Computed values

crystal  space group  case  method  remark  result
OH-terminated α-cristobalite SiO2(101) bearing 4.9 single Si–OH groups per square nanometer  -  N atom (in a molecule with no bond to the surface; bonded to H and 2 C; accepting an H bond from O) of intact adsorbed HNEt2, coverage 0.61 per nm²  HSE06 ΔSCF on r²SCAN+rVV10 geometries  not checked against measurements; at best metastable, as a reacted form is lower  core-level N 1s binding-energy shift (relative to N bonded to H and 2 C in gaseous HNEt2) 0.77 eV
Si3N4 on the polar faces of Al0.25Ga0.75N  -  N atom (bonded to 3 Si at 1.70 to 1.77 Å; 5.2 Å from the defect's centre; 4.0 Å into the amorphous Si3N4 from the interface at the metal face (0001) of Al0.25Ga0.75N) at an N vacancy (charge -1; 1.2 Å into the amorphous Si3N4 from the interface at the metal face (0001) of Al0.25Ga0.75N) in a stack  HSE06 ΔSCF  atoms' shifts narrowly missed their lab check; one small model of the interface; includes this model's interface dipole  N 1s core-level shift relative to the mean binding energy inside defect-free Al0.25Ga0.75N -0.22 eV
fully strained Al0.25Ga0.75N on (0001) GaN  -  N atom (bonded to 3 Ga at 1.87 to 1.98 Å and 1 Al at 1.94 Å; 3.3 Å from the defect's centre; 4.2 Å into the Al0.25Ga0.75N from the interface at the N face (000-1) of GaN) at an N vacancy (charge +3; 4.1 Å into the Al0.25Ga0.75N from the interface at the N face (000-1) of GaN) in a stack  r²SCAN ΔSCF on HSE06 geometries  atoms' shifts narrowly missed their lab check; one small model of the interface; the alloy is an ordered stand-in  N 1s core-level shift relative to the same atom in the defect-free structure 1.29 eV
W(110)-(2×1)-O (θ = 1/2, 3-fold hollow sites)  -  N atom (in C6H18N3Ti; bonded to 2 C and Ti; one of 2 alike) of the adsorbed product of the step Ti(NMe2)4 → Ti(NMe2)3* + NMe2*, coverage 0.88 per nm²  r²SCAN ΔSCF on r²SCAN+rVV10 geometries  not checked against measurements; the product may have lower forms  N 1s binding energy shift with respect to N bound to 2 C and one Ti in gas-phase TDMAT (work function of the adsorbate-free surface added) 0.07 eV; initial-state part of the N 1s shift (relative to N bonded to 2 C and Ti in gaseous Ti(NMe2)4, after adding the adsorbate-free surface's work function) 1.73 eV; final-state (screening) part of the N 1s shift (relative to N bonded to 2 C and Ti in gaseous Ti(NMe2)4, after adding the adsorbate-free surface's work function) -1.66 eV
hexagonal La2O3  P-3m1  Al on La's site next to N on O's site, charge -1, on the O site with 4 La at 2.37 to 2.45 Å, atom: N with 1 Al at 1.86 Å and 3 La at 2.42 to 2.51 Å, part of the defect  HSE06 ΔSCF on r²SCAN geometries  such values missed their lab check  N 1s XPS chemical shift vs. N on the O site (q = -1) 0.24 eV
clean p(2×2)-reconstructed Si0.5Ge0.5(100) surface with asymmetric dimers  -  N atom (bonded to 2 C and Hf; one of 2 alike) of intact adsorbed Hf(NMe2)4, coverage 0.82 per nm²  HSE06 ΔSCF on r²SCAN+rVV10 geometries  not checked against measurements; one random arrangement of the alloy; a bond of the surface opens  N 1s core-electron binding energy shift (ΔCEBE) relative to N coordinated by 2 C and one Hf in the free TDMAH molecule -0.06 eV
hydroxylated (001) surface of monoclinic HfO2 with 7.6 bridging OH groups per nm²  -  N atom (in C8H26N4Zr; bonded to 2 C and Zr; one of 2 alike) of reacted Zr(NMe2)4 (turned into C8H26N4Zr (with H2 from the slab, on O)), coverage 0.95 per nm²  PBEsol ΔSCF on r²SCAN+rVV10 geometries  not checked against measurements; other products may be lower  N 1s binding energy shift with respect to N bound to 2 C and one Zr in gas-phase TDMAZr 0.16 eV
MgO  Fm-3m, #225  N_O–Sc_Mg center, charge 0, atom: N with 1 Sc at 2.00 Å and 5 Mg at 2.10 Å, part of the defect  PBEsol ΔSCF on r²SCAN geometries  such values missed their lab check  N 1s XPS chemical shift vs. N on the O site (q = -1) 1.05 eV
adsorbate-free Ru (0001) facet  -  N atom (bonded to 2 C and Zr, and to Ru of the surface; one of 3 alike) of intact adsorbed Zr(NEtMe)4, coverage 0.63 per nm²  RPBE ΔSCF on r²SCAN+rVV10 geometries  not checked against measurements  core-level N 1s binding-energy shift (relative to N bonded to 2 C and Zr in gaseous Zr(NEtMe)4, after adding the adsorbate-free surface's work function) 0.82 eV
Al2O3(0001) (α phase, clean surface)  -  N atom (bonded to 2 C and Si, and to Al of the surface; one of 2 alike) of intact adsorbed SiH2(NMe2)2, coverage 0.73 per nm²  HSE06 ΔSCF on r²SCAN+rVV10 geometries  not checked against measurements; partly dissociated, with a bond stretched by over 18%; a bond of the surface opens  core-level N 1s binding-energy shift (relative to N bonded to 2 C and Si in gaseous SiH2(NMe2)2) -0.24 eV
(0001) surface of β-Si3N4 with NH2 and NH coverages of 6.0 and 6.0 nm⁻²  -  N atom (in a molecule with no bond to the surface; bonded to 2 C and Ta; N-C 1.45 to 1.46 Å, N-Ta 1.98 Å) of intact adsorbed Ta(NMe2)5, coverage 0.67 per nm²  PBEsol ΔSCF on r²SCAN+rVV10 geometries  not checked against measurements  core-level N 1s binding-energy shift (relative to N bonded to 2 C and Ta in gaseous Ta(NMe2)5, 1.45, 1.45 and 1.98 Å from its heavy neighbours) -0.99 eV
bare Ge(100), with buckled dimers (p(2×2))  -  N atom (in C6H18N3Sn; bonded to 2 C and Sn, and to Ge of the surface; one of 2 alike) of the adsorbed product of the step Sn(NMe2)4 → Sn(NMe2)3* + NMe2*, coverage 0.78 per nm²  PBEsol ΔSCF on r²SCAN+rVV10 geometries  not checked against measurements; the product may have lower forms  N 1s CLS w.r.t. N coordinated to 2 C and 1 Sn in a free Sn(NMe2)4 molecule 0.50 eV
wurtzite AlN  P63mc  Sc on Al's site next to Ti on Al's site, charge +1, atom: N with 1 Ti at 1.90 Å, 2 Al at 1.90 Å and 1 Sc at 2.08 Å, 1.9 Å from the defect  r²SCAN ΔSCF  such values missed their lab check  change in nitrogen 1s binding energy from its perfect-crystal value 0.56 eV; initial-state term of ΔE_B(N 1s) (defective minus perfect crystal) 0.99 eV; final-state relaxation contribution to the N 1s BE shift from the perfect-lattice value -0.43 eV
adsorbate-free Cu (111) facet  -  N atom (in H3N2; bonded to H and N, and to 2 Cu of the surface) of the adsorbed product of the step N2H4 → NHNH2* + H* (N2H4 dissociates at a bond to H), coverage 1.14 per nm²  r²SCAN ΔSCF on r²SCAN+rVV10 geometries  not checked against measurements; the product may have lower forms  E_B(N 1s) + Φ(adsorbate-free surface) − E_B(N 1s, N bonded to 2 H and N in N2H4 gas) -2.52 eV; nitrogen 1s binding energy shift excluding final-state relaxation (measured from N with 2 H and one N as bonded neighbours in N2H4 vapour, aligned to the vacuum level by adding the adsorbate-free work function) 1.54 eV; N 1s binding-energy shift due to final-state screening (relative to N with bonds to 2 H and N in N2H4 vapour, after adding the adsorbate-free surface's work function) -4.06 eV
Si3N4 on the polar faces of GaN  -  N atom (bonded to 4 Ga at 1.88 to 2.03 Å; 2.9 Å from the defect's centre; 3.2 Å into the GaN from the interface at the N face (000-1) of GaN) at interstitial H (charge +1; 5.2 Å into the GaN from the interface at the N face (000-1) of GaN) in a stack  r²SCAN ΔSCF on HSE06 geometries  atoms' shifts narrowly missed their lab check; one small model of the interface  N 1s core-level shift relative to the same atom in the defect-free structure 0.67 eV
Al2SiO5/GaN(0001) interface  -  N atom (bonded to 1 Si at 1.89 Å and 3 Ga at 1.95 to 1.98 Å; bonded to the added Si; 1.6 Å into the GaN from the interface at the Ga face (0001) of GaN) at a Ga dangling bond (backed by three N) with Si in place of the Ga (charge 0; 0.7 Å into the GaN from the interface at the Ga face (0001) of GaN) in a stack  PBEsol ΔSCF on HSE06 geometries  atoms' shifts narrowly missed their lab check; one small model of the interface  N 1s core-level shift relative to the mean binding energy inside defect-free GaN 0.21 eV; initial-state (IS) core-level shift ΔE_IS of N 1s, with the mean binding energy inside the defect-free GaN taken as zero 0.22 eV; N 1s CLS, final-state term (zero at the mean line inside defect-free GaN) -0.01 eV